Simulation summary

We ran r2SCAN+rVV10 on the band of the O-H stretch of weakly hydrogen-bonded OH bonded to Si (the higher in wavenumber of 2 such; 2 modes per cell) at the reacting site before the step Mo(CO)6 → Mo(CO)5* + CO on α-cristobalite SiO2(101) with 4.9 single silanols per nm² (1.6 nm² cell) (remark: not checked against measurements) and found that its IR intensity per cell from the dynamic dipole normal to the surface is 9.1 km/mol.